{"compound": "tetragonal Ti-Rh compound Ti₂Rh", "space_group": "No. 139", "system": "300 K", "method": "DFT (r2SCAN)", "remark": "metallic, and in good metals electrons carry most of the heat; the lattice part leaves out scattering by electrons, so may be too high", "Wiedemann–Franz electronic thermal conductivity at room temperature [W m-1 K-1]": 75, "lattice component of thermal conductivity (κl) [W m-1 K-1]": 28, "lattice thermal conductivity κl in the absence of isotopic disorder [W m-1 K-1]": 31, "κL at 100 nm grain size [W m-1 K-1]": 19, "phonon thermal diffusivity [mm²/s]": 11, "isochoric volumetric heat capacity [MJ/(m³ K)]": 2.49, "Cv-weighted anharmonic phonon linewidth as % of frequency": 0.30}
{"compound": "tetragonal gallium niobium oxide GaNbO₄", "space_group": "No. 82", "system": "hole transport", "method": "HSE06 with spin–orbit coupling", "remark": "The holes are so heavy that they may hop rather than move in bands, which the calculation assumes", "Seebeck coefficient S at T = 600 K and doping concentration 1e+18 cm⁻³ [uV/K]": 882, "Seebeck coefficient S at T = 600 K and doping concentration 1e+19 cm⁻³ [uV/K]": 684, "Seebeck coefficient S at T = 600 K and doping concentration 1e+20 cm⁻³ [uV/K]": 485, "Seebeck coefficient S at T = 600 K and doping concentration 1e+21 cm⁻³ [uV/K]": 286}